Computed values

formula & system & theory & remark & result \\
\hline
Pd adatom on the Si-terminated PdSi(011) surface (MnP structure) & ideal cut, lowest-energy termination & RPBE & the same calculation in r2SCAN missed its lab check on pure metals' adatoms; this ideal face wouldn't be stable in equilibrium & migration barrier (along [100]) 0.75 eV; activation energy of diffusion, formation plus migration (along [100], stoichiometric crystal at 300 °C) 1.70 eV; migration barrier (across [100]) 0.64 eV; activation energy of diffusion, formation plus migration (across [100], stoichiometric crystal at 300 °C) 1.60 eV \\
zincblende Ga$_{0.75}$Sc$_{0.25}$N with 2.08% In cation substitution & stress-free, one quasi-random Ga35Sc12InN48 cell & r²SCAN+rVV10 & not checked against measurements & energy relative to the wurtzite phase 53.3 meV per formula unit \\
ZrO$_2$:Ba (Pca2₁, 3.12% cation-site substitution, 1.56% of O sites vacant for charge balance) & (001) film at 0% biaxial strain, one quasi-random Zr31BaO63 cell, lowest unconstrained path found for polarization reversal in 32 formula units & DFT-LDA & not checked against measurements & switching barrier 34.8 meV per formula unit \\
Si$_{0.5}$Ge$_{0.5}$(100)-(2×1), with one Cl on each dimer atom & etch step (*Si)SiCl3 → *SiCl + SiCl2(g) (SiCl2 leaving; once the site has reacted with 2 Cl2), 1.22 nm² cell & RPBE//r²SCAN+rVV10 & not checked against measurements; includes the strain of a crowded layer; one random arrangement of the alloy & reaction energy (to the separated products, at the best site found) -0.84 eV; reaction energy (to the adsorbed products, before desorption) 0.02 eV \\
HCl adsorbed on GaAs(110), with one OH on each top Ga and one H on each top As & coverage 0.74 per nm², reacted: split into Cl (on Ga) and OH2 (with OH from the surface, unbound), 1 Cl-H bond opened & rev-vdW-DF2//r²SCAN+rVV10 & not checked against measurements; the surface is metastable, as it has a lower form & reactive adsorption energy from the gas (negative if exothermic) -1.25 eV \\
gaseous MoBr2(CO)4 & name: dibromotetracarbonylmolybdenum & ωB97M-V//ωB97X-D3(BJ) & - & change in the cation's energy on relaxing from the neutral's geometry -0.24 eV; change in the anion's energy on relaxing from the neutral's geometry -0.69 eV \\
N segregated to the Rh(111)/Ru(0001) coherent interface & one solute atom per 0.75 nm², matched at 1:1 surface cells, rotated by 0°, Ru strained by -0.6% and -0.6% & r2SCAN meta-GGA & this method missed its lab check; an idealized interface, with no sites tried inside the Ru; the host has moments that may be an artifact; the conductor would break within itself first & Rice-Wang change in the work of separation per solute atom (negative if embrittling) (solute on the Rh fracture surface) -2.08 eV; change in the work of separation per area (solute on the Rh fracture surface) -0.44 J/m² \\
AlH$_2$(N(CH$_3$)$_3$) surface species on Al/Ir-terminated IrAl(110) & - & rev-vdW-DF2 & a bond is so stretched that an adsorbate may be little more than its pieces; some starts fell apart, so it may be short-lived & net Bader charge on the adsorbate 1.07 e; work function change on adsorption (one adsorbate per 1.02 nm²) -1.64 eV; highest harmonic wavenumber of the adsorbate 3049 cm-1 \\